| compound | symmetry | functional | remark | formation energy [eV atom⁻¹] |
|---|---|---|---|---|
| orthorhombic Zr4HfCN4 | Imm2 | optPBE-vdW | doubtful: it includes the strain energy of another functional's geometry | -1.74 |